First-principles data

## gas-phase dissociative electron attachment e⁻ + SnCl4(OMe2) → SnCl4⁻ + Me2O
B2GP-PLYP-D3(BJ)//ωB97X-D3(BJ) results
remark: not checked against measurements
thermochemical onset at 0 K: -2.05 eV